First-principles data

LuZrGe4 in Amm2 / Eliashberg theory (on r2SCAN's linear response, with PBEsol's spin-orbit correction) / product of λ and the phonons' mean square energy in r2SCAN, with any correction for spin-orbit coupling 126 meV² / logarithmic mean energy of the phonons that couple in r2SCAN, with any correction for spin-orbit coupling 16.7 meV
Ti2Si in I4/mcm / r2SCAN / product of λ and the phonons' mean square energy in r2SCAN, with any correction for spin-orbit coupling 189 meV² / logarithmic mean energy of the phonons that couple in r2SCAN, with any correction for spin-orbit coupling 25.6 meV